As2HfNiSr (space group I-4m2), same cell size and shape as SrTiNiAs2 by LDA → density of states within about 0.2 eV of the Fermi level 0.123 states/eV per atom
ThSi2-type Si2Y (space group I4_1/amd) by PBEsol → resistivity from phonons at 300 K (in the basal plane) 32.98 μΩ cm, resistivity from phonons at 300 K (along c) 19.76 μΩ cm, electron-phonon coupling constant λ 0.721, electrons' mean free path at 300 K 4.943 nm; vs measured: Si2Y (phase not stated): resistivity = 69 μΩ cm (298 K)
BeCu2GeTe4 (space group I-4) by PBEsol → shear modulus (Hill average) 28.95 GPa, Young's modulus (Hill average) 74.61 GPa, elastic constant C11 85.22 GPa, elastic constant C12 46.90 GPa, elastic constant C13 45.64 GPa, elastic constant C33 82.99 GPa
ordered PbZr0.5Hf0.5O3 (space group R3m) by PBEsol (remark: without LO-TO splitting) → highest zone-center phonon 797 cm⁻¹
AgBr2Li4N (space group R-3m) by PBEsol (remark: without LO-TO splitting) → highest zone-center phonon 654 cm⁻¹
ordered GaP0.5Sb0.5 (space group I-42d) by HSE06 → calculated smallest direct gap 1.623 eV
CaF2 (space group Fm-3m), sheared by +3.38% between the [001] and [110] axes by PET-OMAD-S (machine-learned potential) → energy relative to the unstrained cell 1.626 meV/atom, shear stress 1.166 GPa
Li2ZnCdIn2Se6 (space group P1) by r2SCAN+D3(BJ)-ATM → electron effective mass 0.18 electron masses
ordered Cs0.5Rb0.5LaO2 (space group P-6m2) by r²SCAN → lowest optical phonon at the zone centre (negative if imaginary) 35.48 cm⁻¹, mean lattice thermal conductivity at 300 K 4.406 W/(m K), lattice thermal conductivity across the c axis at 300 K 5.357 W/(m K), lattice thermal conductivity along the c axis at 300 K 2.502 W/(m K), mean lattice thermal conductivity at 300 K with a single isotope of each element 4.418 W/(m K)
BeCu2GeSeS3 (space group Cm) by HSE06 → calculated band gap 1.33 eV
KLaRbTe4Y (space group P2/m) by r²SCAN → lowest optical phonon at the zone centre (negative if imaginary) 48.07 cm⁻¹
ordered Ba0.5Sr0.5Mg2Ag3 (space group P6/mmm) by r²SCAN → volume 23.4 Å³ per atom